| Crystal | Space group | Theory | Reciprocal of the direction-averaged inverse hole effective mass [m_0] |
|---|---|---|---|
| ZnCd<sub>3</sub>As<sub>4</sub>O<sub>14</sub> | P1 | PBEsol | 2.017 |